Calculated properties

| formula | symmetry | system | functional | heat of formation [eV/atom] | experiment |
|---|---|---|---|---|---|
| BaLi$_{2}$Se$_{4}$Sn | I$\bar{4}$2m, No. 121 | - | PBE | -1.2 | - |
| FSbSe$_{2}$Sr | P4/nmm, No. 129 | - | rev-vdW-DF2 | -1.8 | - |
| YPtCl7 | R3 | - | r²SCAN+rVV10 | -1.5 | - |
| AlCsO$_{8}$S$_{2}$ | P$\bar{3}$m1, No. 164 | - | r2SCAN | -2.0 | - |
| GaSiY | I$\bar{4}$m2, No. 119 | - | r2SCAN | -0.7 | - |
| F$_{2}$FeO$_{2}$Sn | Cmmm, No. 65 | - | r²SCAN+U | -2.2 | - |
| Au$_{8}$Rb$_{3}$Sn$_{6}$ | C2/m, No. 12 | - | r2SCAN | -0.2 | - |
| B$_{2}$O$_{5}$Zn$_{2}$ | C2/c, No. 15 | - | r2SCAN | -2.2 | - |
| V4O4Cl | Pmmn | - | r²SCAN+rVV10 | -2.2 | - |
| C$_{2}$CeMo | Pnma, No. 62 | - | r2SCAN | -0.3 | - |
| CrOsTa$_{2}$ | Fm$\bar{3}$m, No. 225 | - | r2SCAN | -0.3 | - |
| AgK$_{2}$P | Cmcm, No. 63 | - | PBE | -0.4 | - |
| As$_{2}$F$_{2}$O$_{4}$Si | P$\bar{1}$, No. 2 | - | PBE | -2.0 | - |
| Co$_{3}$NiZr$_{2}$ | R$\bar{3}$m, No. 166 | - | r2SCAN | -0.3 | - |
| LiMgP | P6$_{3}$mc, No. 186 | - | r²SCANh | -0.8 | - |
| MnCr2Se3S | Cm | - | r2SCAN | -0.9 | - |
| RbMn2Cl2F5 | I4/mmm | - | r2SCAN | -2.4 | - |
| O$_{6}$Pu$_{2}$V | P4/nmm, No. 129 | - | r2SCAN | -3.2 | - |
| K$_{2}$P$_{2}$Pt | Cmcm, No. 63 | - | PBE | -0.3 | - |
| LiVN2 | Cc | - | r2SCAN | -1.0 | - |
| K2SiO3 | Cmcm | - | r²SCAN+rVV10 | -2.6 | K2SiO3 (phase not stated): formation enthalpy -365.9 kcal/mol (298 K) |
| F$_{4}$KNaO$_{2}$W | P4/nmm, No. 129 | - | r2SCAN | -2.7 | - |
| PdRh$_{2}$ | P$\bar{3}$m1, No. 164 | - | PBEsol | 0.0 | - |
| BCaCo$_{4}$ | P6/mmm, No. 191 | - | r2SCAN | 0.0 | - |
| CCeFO$_{3}$ | P$\bar{6}$2m, No. 189 | - | r2SCAN | -2.9 | - |
| La2MgN | Cmcm | - | r2SCAN | -0.8 | - |
| F$_{6}$MoNa | C2/m, No. 12 | - | r²SCAN+U | -2.8 | - |
| I$_{3}$Nb | Pmmn, No. 59 | spin polarisation off | r²SCAN+D4 | -0.6 | - |
| Pb3Zn2F10 | Immm | no spin | r2SCAN | -2.5 | - |
| BeLuSi$_{2}$Yb | Cmmm, No. 65 | - | r2SCAN | -0.5 | - |
| CuMg2ScS4 | P4/mmm | - | r2SCAN | -1.5 | - |
| Cl$_{6}$InSr$_{2}$Tl | Amm2, No. 38 | - | r²SCAN+rVV10 | -2.2 | - |